First-principles data

[strained cells' stresses (r2SCAN)] trigonal Mg2ZnO3 [P-3m1, no. 164]: longitudinal (P-wave) modulus fed into AMSET = 314 GPa
[r2SCANh] tetragonal HfSiO4 [I41/amd, no. 141]: formation energy from the elements = -3.48 eV atom⁻¹; vs measured: formation enthalpy = -2050.6 kJ/mol (hafnon (zircon structure), 298 K, drop solution calorimetry)
[phonons at Γ and the response to a field (r2SCAN)] trigonal In2Ga4O9 [P-3c1, no. 165]: static dielectric constant used in AMSET = 14.6, effective polar phonon energy = 73 meV
[r2SCAN meta-GGA] monoclinic Cu2ZnSiSeS3 [Cm, no. 8]: magnetic moment = 0.00 μB/atom
[r2SCAN meta-GGA] Ga2TeSe2 [I41md], (110) surface: ionization potential = 5.64 eV
[r2SCAN meta-GGA] hexagonal YCu4Be [P-6m2, no. 187]: G-modulus = 46 GPa, Young's modulus E = 123 GPa
[Meep, on r2SCAN] tetragonal La4Cu2F [I4/mmm, no. 139]: WGP ER (λ = 193 nm) = 5.4 dB, wire-grid transmission for the passed polarisation at 193 nm = 20 %
[r2SCAN meta-GGA] Sc2Ti3Si4 [P21/c], (30-2) surface: E_surf = 1.96 J/m^2